Calculated properties

Calculations on a bilayer of α-In2Se3-type Al2Se3 (fourfold side down) sliding from AbBcA BcCaB to AbBcA CaAbC stacking (atomic planes listed from the bottom, A/B/C for anions and a/b/c for cations) with r²SCAN+rVV10 yield a lattice constant set equal to that of the freestanding monolayer of 3.748 angstrom. Calculations on WS$_2$, 6 layers, stacking AbA BcB AbA BcB CaC BcB (atomic planes listed from the bottom, A/B/C for anions and a/b/c for cations) with rev-vdW-DF2 (remark: not checked against measurements) yield a lattice constant set equal to that of the freestanding monolayer of 3.170 angstrom, an electrostatic potential step Δφ across the slab (vacuum above minus below) of -61.1 mV and a vertical 2D polarization (up is positive) of -0.541 pC/m. Calculations on a bilayer of GaSe-type GaInS2 (S-Ga-In-S from the bottom) on GaSe sliding from AbbA BccB to AbbA CaaC stacking (stacking listed bottom to top, anions in uppercase, layers strained to a common in-plane lattice constant) with rev-vdW-DF2 (remark: not checked against measurements) yield an in-plane lattice constant of 3.759 angstrom, a change in the potential step ΔV = V(vacuum above) − V(vacuum below) of 29.3 mV and a switchable out-of-plane polarization P_2D (half the absolute change in dipole per area) of 0.130 pC/m. Calculations on a two-layer MoSSe stack with atomic planes S, Mo, Se, Se, Mo, S from bottom to top, under interlayer sliding from AbA BcB into AbA CaC stacking (vertical pressure P$_z$ = 2 GPa, site labels in bottom-up order, uppercase anions) with rev-vdW-DF2 (remark: not checked against measurements) yield a lattice constant set equal to that of the freestanding monolayer of 3.228 angstrom, a change in the potential step ΔV = V(vacuum above) − V(vacuum below) of 124.6 mV, a switchable out-of-plane polarization P_2D (half the absolute change in dipole per area) of 0.552 pC/m, a 2D stiffness coefficient C11 of a single layer of 126.2 N/m and a 2D stiffness coefficient C12 of a single layer of 28.2 N/m. With rev-vdW-DF2, we obtain for a bilayer of BiTeCl (Cl-Bi-Te from the bottom) on BiTeCl (Te-Bi-Cl from the bottom) sliding from AbC AbC to AbC BcA stacking (atomic planes listed from the bottom, A/B/C for anions and a/b/c for cations) (remark: not checked against measurements) a lattice constant set equal to that of the freestanding monolayer of 4.250 angstrom. With rev-vdW-DF2, we obtain for the PtSSe/PtSe$_2$ heterobilayer (PtSSe on top, ordered S-Pt-Se from the bottom) under interlayer sliding from AbC AcB to AbC BaC stacking (stacking listed bottom to top, anions in uppercase, layers strained to a common in-plane lattice constant) (remark: not checked against measurements) an in-plane lattice constant of 3.669 angstrom, a change in the potential step ΔV = V(vacuum above) − V(vacuum below) of -182.1 mV and a switchable out-of-plane polarization P_2D (half the absolute change in dipole per area) of 0.806 pC/m. Calculations on a 0°-aligned (parallel) bilayer of CdCl$_2$ on its sliding path from AbC–AbC to AbC–BcA stacking (atomic planes listed from the bottom, A/B/C for anions and a/b/c for cations) with DFT-LDA (remark: not checked against measurements) yield a lattice constant set equal to that of the freestanding monolayer of 3.747 angstrom, a barrier for layer sliding away from the AbC BcA registry of 12.66 meV per unit cell, a sliding barrier per area (out of AbC BcA stacking) of 1.041 meV/Å², an energy barrier for sliding out of AbC AbC stacking of 11.28 meV per unit cell and a peak interlayer shear stress (out of AbC BcA stacking) of 243 MPa. With rev-vdW-DF2, we obtain for a 6-layer WSe$_2$ stack with AbA CaC AbA BcB CaC AbA stacking (atomic planes listed from the bottom, A/B/C for anions and a/b/c for cations) (remark: not checked against measurements) a lattice constant set equal to that of the freestanding monolayer of 3.299 angstrom, an electrostatic potential step Δφ across the slab (vacuum above minus below) of -160.4 mV and a vertical 2D polarization (up is positive) of -1.42 pC/m. Calculations on a 5-layer stack of InSe in AbbA BccB AbbA BccB CaaC stacking (sites lettered from the bottom, anions in capitals) with optB86b-vdW (remark: not checked against measurements) yield a lattice constant set equal to that of the freestanding monolayer of 4.022 angstrom, an electrostatic potential step Δφ across the slab (vacuum above minus below) of -13.8 mV and a vertical 2D polarization (up is positive) of -0.122 pC/m. With optB86b-vdW, we obtain for a bilayer of PtSSe (S-Pt-Se from the bottom) on GaS sliding from AbbA BaC to AbbA CbA stacking (stacking listed bottom to top, anions in uppercase, layers strained to a common in-plane lattice constant) (remark: not checked against measurements) an in-plane lattice constant of 3.608 angstrom, a change in the potential step ΔV = V(vacuum above) − V(vacuum below) of -117.8 mV and a switchable out-of-plane polarization P_2D (half the absolute change in dipole per area) of 0.522 pC/m. Calculations on a parallel bilayer of H-WTe2 on PtS2 sliding from AbC AbA to AbC BcB stacking (stacking listed bottom to top, anions in uppercase, layers strained to a common in-plane lattice constant) with r²SCAN+rVV10 (remark: not checked against measurements) yield an in-plane lattice constant of 3.534 angstrom, a biaxial strain in the PtS$_2$ layer of 0.18 %, a biaxial strain of the H-WTe2 layer of -0.20 %, a change in the potential step ΔV = V(vacuum above) − V(vacuum below) of -32.4 mV, a switchable out-of-plane polarization P_2D (half the absolute change in dipole per area) of 0.143 pC/m and an interlayer binding energy (in AbC BcB stacking) of 20.99 meV/Å². With r²SCAN+rVV10, we obtain for a two-layer WSSe stack with atomic planes S, W, Se, Se, W, S from bottom to top, under interlayer sliding from AbA BcB into AbA CaC stacking (under -2% biaxial strain, stacking listed bottom to top, anions in uppercase) (remark: not checked against measurements) an in-plane lattice parameter a constrained to the monolayer value with the stated strain applied of 3.172 angstrom, a magnitude of ΔV across a lone WSSe layer on this lattice of 0.736 V, a change in the potential step ΔV = V(vacuum above) − V(vacuum below) of 57.3 mV, a switchable out-of-plane polarization P_2D (half the absolute change in dipole per area) of 0.254 pC/m, an interlayer BE of 21.93 meV/Å² and an energy barrier for interlayer sliding of 11.61 meV per unit cell.